Simulation summary

Compound  Method  Density of states within about 0.2 eV of the Fermi level [states/eV per atom]
WC-type niobium nitride  RPBE  0.110